We ran DFT (r2SCAN) on C on B's site next to O on N's site in h-BN [P63/mmc] (at the measured lattice, charge 0, atom: B with 1 O at 1.39 Å and 2 N at 1.44 to 1.46 Å, 1.4 Å from the defect) and found that its B Bader charge q (ground state) is 2.27 e and its Δq_Bader(B) relative to the pristine bulk is 0.05 e.